Computed values

Formula & Space group & System & Functional & Remark & Result \\
\hline
monoclinic HfO2 & P21/c & Sn on Hf's site, charge +1, spin 1/2, about C1 symmetry & PBEsol on HSE06 geometries & - & net spin on all the Hf atoms -0.05 electrons; net spin on all the O atoms 1.05 electrons; net spin on all the Sn atoms 0.00 electrons \\
adsorbed Al atom on Al/Rh-terminated RhAl(110) (CsCl structure) & - & unreconstructed surface & RPBE & the same calculation in r2SCAN missed its lab check on pure metals' adatoms & migration barrier (along [001]) 0.65 eV; activation energy of diffusion, formation plus migration (along [001], stoichiometric crystal at 300 °C) 1.45 eV; migration barrier (across [001]) 0.66 eV; activation energy of diffusion, formation plus migration (across [001], stoichiometric crystal at 300 °C) 1.45 eV \\
gas-phase reaction e + ZrF → Zr⁺ + F + 2e & - & - & B2GP-PLYP-D3(BJ)//ωB97X-D3(BJ) & not checked against measurements; a ground state's spin is unsure; spin-contaminated; an atom's spin-orbit lowering may be too small & thermochemical threshold energy at 0 K 12.82 eV \\
fluorinated β-Ga2O3(010), with 11.6 F per nm² & - & reaction Ga* + F* + Htfac(g) → Ga(tfac)* + HF(g) (tfac = trifluoroacetylacetonate) at a top Ga atom (originally bonded to 3 F and 2 O), 1.37 nm² cell & HSE06-D3(BJ)//r2SCAN+rVV10 & not checked against measurements; a state may be metastable; the surface is metastable, as it has a lower form & reaction energy of the ligand's uptake -0.79 eV \\
I41/amd TiO$_{2}$ (anatase) as a freestanding (101) slab 6 cation layers thick & - & no adsorbates & r2SCAN on r2SCAN+rVV10 geometries & not checked against measurements & surface energy (mean of both faces) 0.68 J/m2; magnitude of the difference between its faces' vacuum levels 0.02 eV \\
α-quartz SiO$_{2}$ & P3$_{2}$21 & N–B complex (N$_\text{O}$–B$_\text{Si}$), charge 0, spin 1, about C1 symmetry, nucleus: O with 1 B at 1.42 Å and 1 Si at 1.59 Å, 2.45 Å from the atom with the most spin & DD-PBE0 on HSE06 geometries & the ground state is unsure; HSE06, which gave the structure, may spread the hole too far & isotropic ¹⁷O hyperfine coupling a -1.31 MHz; axial ¹⁷O hyperfine coupling b (A∥ = a + 2b) -2.46 MHz; quadrupole coupling eQVzz/h of ¹⁷O -6.55 MHz; net spin on the atom (in its Voronoi cell) 0.025 electrons \\
glassy InGaZnO$_{4}$ & - & O atom (bonded to 2 Ga and 2 Zn; 3.02 Å from the defect) at an O vacancy (charge +2; the missing O was bonded to 1 In, 2 Ga and 1 Zn; nearest metals In at 2.3 Å, Zn at 2.3 Å, Ga at 2.4 Å, Ga at 2.7 Å and Ga at 2.9 Å) & r²SCAN & not checked against measurements; a learned potential made the glass; includes a lasting rearrangement of the glass; without the cell's charged background, about 0.2 eV higher per unit of positive charge; with the core hole its sign may differ & initial-state O 1s binding-energy shift (relative to its element's mean in the defect-free film) -0.23 eV; initial-state O 1s binding-energy shift (relative to the same atom without the defect) 0.06 eV \\
F adatom on Rh(111) precovered with 23.8 B atoms per nm² & - & lateral cell area: 1.01 nm² & r2SCAN+rVV10//rev-vdW-DF2 & the same calculation in rev-vdW-DF2 missed its lab check on clean surfaces; the surface itself rearranges; the layer has a lower arrangement that the search missed; the slab's lower magnetic state isn't used & adsorption energy (negative if bound) -5.96 eV; change in adsorption energy from the clean surface (positive if weaker) -2.21 eV \\
wurtzite CdS & P63mc & Ta on Cd's site & DD-RSH-CAM & - & zero phonon line (electron capture at charge +3) 1.58 eV; relaxation energy (electron capture at charge +3) 0.38 eV; mean phonon energy (electron capture at charge +3) 38 meV; lower bound on the Huang Rhys factor (electron capture at charge +3) 10.0; classical barrier to nonradiative capture (electron capture at charge +3) 0.93 eV; emission peak if radiative (electron capture at charge +3) 1.19 eV \\
gas-phase reaction CF3CHCHC(CF3)O → CF3CHCHCO + CF3 & - & - & CCSD(T)//PBE0-D3(BJ) & not checked against measurements & reaction enthalpy at 298 K 339.3 kJ/mol \\
Zr$_{5}$AlSb$_{3}$ & P6$_{3}$/mcm & r²SCAN geometry & HSE06 & - & ballistic conductance per area (across the (0001) plane) 0.234 ×10¹⁵ S/m²; ballistic conductance per area (across the (10-10) plane) 0.220 ×10¹⁵ S/m²; ballistic conductance per area (across the (11-20) plane) 0.218 ×10¹⁵ S/m²; ballistic conductance per area (across the (10-11) plane) 0.235 ×10¹⁵ S/m² \\
NiSi & Pnma & randomly located nickel vacancy defects (V_Ni), concentration 12% on the nickel sublattice, 6.2 per 100 sites overall & r2SCAN on PBEsol geometries & a cell changed shape, which a film might not allow & density of states at the Fermi level 0.27 states/(eV atom) \\
chlorine-terminated Si(110) surface & - & band of the symmetric Si-Cl stretch of Cl bonded to Si (one mode per cell) at the reacting site after the step SiCl2(g) + Cl* → SiCl3* (at a surface Si atom), A$_{cell}$ = 1.3 nm² & r2SCAN+rVV10 & not checked against measurements; this method's intensities are noisy on Si and Ge, and weak ones by twofold or more; the product may have lower forms & infrared intensity (per cell, field normal to the surface) 41 km/mol \\
gaseous ReOF4 & - & name: tetrafluorooxorhenium & PBE0-D3(BJ)//ωB97X-D3(BJ) & not checked against measurements & vertical ionization energy 10.87 eV; adiabatic ionization energy 10.46 eV; vertical electron affinity 2.26 eV; adiabatic electron affinity 2.63 eV; anion vertical detachment energy 3.18 eV \\
six-coordinate site of α-AlF$_{3}$(01$\bar{1}$2) & - & ligand transfer F* + SiCl4 → Cl* + SiFCl3, which hands Cl to a top Al atom (originally bonded to 6 F; already with 2 Cl in place of as many F), A = 1.92 nm² per surface cell & ωB97M-V//r2SCAN+rVV10 & not checked against measurements & adsorption energy before reaction (negative if bound) -0.67 eV \\
P substituting for Al at the coincidence interface of Al-terminated θ-CuAl2(001) with two sheets of graphene & - & one solute per 1.08 nm² of interface, 3:20 surface-cell match, rotation angle 15°, graphene under 3.5% and -0.4% in-plane strain & rev-vdW-DF2 & the same calculation in r2SCAN missed its lab check; an idealized interface, with no sites tried inside the graphene & Rice-Wang change in the work of separation per solute atom (negative if embrittling) (solute on the CuAl2 fracture surface) -0.01 eV \\
gaseous MoF5(NH2)⁻ & - & doublet, anion of: amidopentafluoromolybdenum & ωB97X-D3(BJ) & - & highest Hirshfeld spin population on one F atom 0.06; Hirshfeld spin population on the amido ligand 0.01 \\
zinc blende GaN with Mg on 8.33% of the cation sites and Hf on 8.33% of the cation sites & - & stress-free, one quasi-random Ga40Mg4Hf4N48 cell & HSE06 on r2SCAN+rVV10 geometries & this method missed its lab check & theoretical band gap (counting any defect levels) 2.90 eV \\
a-In–Ga–Zn–O with cation ratio In:Ga:Zn = 5:1:3 & - & O atom (bonded to 1 In and 3 Zn; 3.67 Å from the defect) at an O vacancy (charge +2; the missing O was bonded to 3 In; nearest metals In at 2.3 Å, In at 2.6 Å, In at 2.6 Å, Zn at 2.9 Å and In at 2.9 Å) & HSE06 on r2SCAN geometries & such values missed their lab check; a learned potential made the glass & quadrupole coupling C_Q of ¹⁷O 3.17 MHz \\
Ni$_{3}$Al & Pm$\bar{3}$m & O bound to the Al vacancy, O coordination: 4 Ni + 1 Al, vacancy E$_{f}$ included, O ref.: H$_{2}$O with H$_{2}$ evolved, Al ref.: pure element & r²SCAN & not checked against measurements; run without spin, though r2SCAN would give the crystal moments & solution energy (without zero-point energy) 4.81 eV; solution energy (with zero-point energy) 4.59 eV \\
gas-phase oxidative addition IrCp(CO) + Si2H6 → Ir(SiH3)2Cp(CO) & - & - & PBE0-D3(BJ) on a saddle from the learned potential OrbMol-v2 & not checked against measurements; DFT didn't confirm this saddle; strong spin-orbit coupling is left out & transition-state electronic energy relative to the separated reactants (triplet path) -24.3 kJ/mol \\
clean Si(001)-2×1 & - & reaction SnH4(g) → SnH3* + H* (dissociative adsorption; SnH3 goes to the Ge atom and H to the Si atom) at the two atoms of one dimer (bare Si and bare Ge), 2.36 nm² cell & RPBE//r2SCAN+rVV10 & not checked against measurements & adsorption energy before reaction (negative if bound) -0.23 eV; reaction energy (from the separated reactants to the product) -1.60 eV \\
non-crystalline In-Zn oxide of metal composition In:Zn = 1:1 & - & 12 O atoms (those within 4 Å of the defect) at interstitial H (charge -1; as H on metal; nearest metals In at 1.8 Å, Zn at 2.3 Å, Zn at 2.6 Å, Zn at 2.7 Å and In at 3.2 Å) & r²SCAN & not checked against measurements; a learned potential made the glass; usually not the lowest form at this charge; without the cell's charged background, about 0.2 eV higher per unit of positive charge & mean initial-state O 1s binding-energy shift (relative to the same atoms without the defect) -0.12 eV \\
isolated Ne⁰–Tc⁰ atom pair & - & lowest electronic state identified & scalar-relativistic r2SCAN & - & highest occupied orbital energy (0.5 Å apart) -4.61 eV; highest occupied orbital energy (0.6 Å apart) -4.25 eV; highest occupied orbital energy (0.7 Å apart) -3.99 eV; highest occupied orbital energy (0.8 Å apart) -3.74 eV; highest occupied orbital energy (0.9 Å apart) -3.48 eV; highest occupied orbital energy (1 Å apart) -3.51 eV \\
bare W(110) & - & reaction AlMe2(OiPr) → AlC4H10O* + CH3* (AlMe2(OiPr) = isopropoxodimethylaluminium) at a full inhibitor layer of acetylacetone (enol) (bound by Hacac → C5H7O2* + ½ H2; 2.7 per nm²), 1.48 nm² cell, gas at 10 Pa & transition-state theory on optB88-vdW//r2SCAN+rVV10 & not checked against measurements; from a constrained structure, not a true saddle; the product can fall back, so it assumes a further step that takes 1 s; with estimated vibrations & log10 of the net rate per site in s⁻¹, ignoring competing reactions (150 °C) -17.0; log10 of the net rate per site in s⁻¹, ignoring competing reactions (250 °C) -15.8; log10 of the net rate per site in s⁻¹, ignoring competing reactions (350 °C) -15.8 \\
aqueous-phase scission of the indium–arsenic bond in InCl$_{2}$(H$_{2}$O)-AsH$_{2}$ (a molecular model for InAs) by the OH⁻ ion & - & 3 more waters included explicitly, 1 mol dm⁻³ etchant, proceeds by hydrolysis & ωB97M-V/SMD//B3LYP-D4 & this method missed its lab check; the metal has fewer neighbors than in many solids, so may react far more easily than its film; the metal may hold too few waters; ωB97M-V's barriers on metals are below measured ones & Gibbs energy barrier at 25 °C (largest rise from the reactants or any minimum reached first) 114.9 kJ/mol; log10 of the Eyring rate per bond in s⁻¹ (25 °C, 1 mol/L of etchant) -7.3 \\
CHOH* → CH* + OH* on Si-terminated tetragonal MoSi$_{2}$(112) & - & - & harmonic transition-state theory on RPBE//rev-vdW-DF2 & the surface itself rearranges & log10 of the forward rate constant in s⁻¹ (200 °C) 5.3; log10 of the forward rate constant in s⁻¹ (300 °C) 6.6; log10 of the forward rate constant in s⁻¹ (400 °C) 7.5; log10 of the backward rate constant in s⁻¹ (300 °C, per site at unit coverages) -10.6 \\
Ir(111), with a quarter layer of O in fcc hollows (2×2) & - & O atom (bonded to C, and to Ir of the surface) of intact adsorbed Mo(CO)6, coverage 0.98 per nm² & PBEsol ΔSCF on r2SCAN+rVV10 geometries & its lab check passed, but had no case like this; partly dissociated, with a bond stretched by over 18%; at best metastable, as a reacted form is lower; a bond of the surface opens & core-level O 1s binding energy (from the Fermi level, calibrated to one measured line) 531.81 eV \\
3C-SiC & F-43m & Ca on Si's site, charge -1, 1 unpaired electron, no free-carrier scattering, 1e20 defects/cm³ & HSE06 (partly with r2SCAN force constants) + T-matrix and Boltzmann transport & the same calculation in r2SCAN missed its lab check on dopants that give free carriers; the defect's scattering is probably a little low; leaves out scattering by the defect's spin or reorientation; may not be converged in the phonon mesh; from a small supercell, whose images affect the defect strongly & reduction of the lattice thermal conductivity at 300 K 59 %; added thermal resistivity at 300 K 2.6 m K/kW \\
RhCl(CO)2 adsorbed on Si-terminated MnP-type RhSi(011) (axes b < a < c) & - & - & detailed balance with unit sticking on RPBE//rev-vdW-DF2 & the same calculation in rev-vdW-DF2 missed its lab check on binding energies & log10 of the desorption rate constant in s⁻¹ (200 °C) -2.3; log10 of the desorption rate constant in s⁻¹ (300 °C) 1.3; log10 of the desorption rate constant in s⁻¹ (400 °C) 3.7 \\
inner-sphere complex formation in water ([Bi(H$_{2}$O)$_{8}$]³⁺ + F⁻ ⇌ [BiF(H$_{2}$O)$_{7}$]²⁺ + H$_{2}$O) & - & - & DLPNO-CCSD(T)/CBS//B3LYP-D4 plus ωB97M-V/SMD solvation with no outer waters & the same calculation in ωB97M-V/SMD missed its lab check; the method's mean absolute error on like measurements is 9.5 log units & log10 of the binding constant at 25 °C 23.6 \\
Ba2HfO4 & I4/mmm & - & GGA-PBEsol & this method missed its lab check & theoretical band gap 3.37 eV \\